Calculated properties

Formula  Space group  System  Method  Remark  First plasmon energy E$_{p}$ (best-conducting or mean polarisation) [eV]
BaAcTe$_{2}$  P4/mmm  -  r2SCAN+rVV10, for the best-conducting or the mean polarisation  -  1.58
Li$_{2}$PtP  R3m  -  r2SCAN, for the best-conducting or the mean polarisation  above a zero of ε1 at 4.14 eV that is too damped to count  18.12
ThOs$_{2}$SiC  Cmcm  -  r2SCAN, for the best-conducting or the mean polarisation  -  17.64
CoPtO2  P63/mmc  -  r2SCAN, for the best-conducting or the mean polarisation  -  5.21
Mg$_{2}$Zr$_{2}$S$_{5}$  P$\bar{3}$m1  -  r2SCAN, for the best-conducting or the mean polarisation  -  19.39
Ca2GaGe3  P63/mmc  -  r2SCAN, for the best-conducting or the mean polarisation  above a zero of ε1 at 1.04 eV that is too damped to count  14.15
Y3Ge2S3  I4/mmm  -  r2SCAN+rVV10, for the best-conducting or the mean polarisation  above a zero of ε1 at 2.20 eV that is too damped to count  17.75
KOs$_{2}$O$_{6}$  P$\bar{1}$  -  r2SCAN, for the best-conducting or the mean polarisation  -  2.34
K$_{2}$PtBi$_{2}$  Cmcm  -  r2SCAN+rVV10, for the best-conducting or the mean polarisation  -  10.21
Pd2In3  P-3m1  -  r2SCAN, for the best-conducting or the mean polarisation  -  12.09
CaZn  Cmcm  wavelength: 555, thickness: 10  PBEsol, for the best-conducting or the mean polarisation  above a zero of ε1 at 3.63 eV that is too damped to count  10.33
SrPd  Pm$\bar{3}$m  wavelength: 633, thickness: 10  PBE, for the best-conducting or the mean polarisation  -  9.16
TaNbS  P4/nmm  -  r2SCAN+rVV10, for the best-conducting or the mean polarisation  -  22.35
Li5PtBi2  P-4m2  wavelength: 633, thickness: 10  r2SCAN, for the best-conducting or the mean polarisation  above a zero of ε1 at 1.47 eV that is too damped to count  12.60
Ba$_{2}$Zn$_{3}$I  R$\bar{3}$m  -  r2SCAN+rVV10, for the best-conducting or the mean polarisation  -  10.21
Sr2CoScPO3  P4/nmm  -  r2SCAN, for the best-conducting or the mean polarisation  above a zero of ε1 at 0.93 eV that is too damped to count  13.10